DFT results

PbGe3S4 (#6) by rev-vdW-DF2 -> volume 22.2 Å³/atom
SnO2 (#227) by DFT-LDA -> static permittivity 6.8; vs experiment: SnO2 (cassiterite, P42/mnm): static permittivity 14 (natural mineral, dielectric-liquid separation method)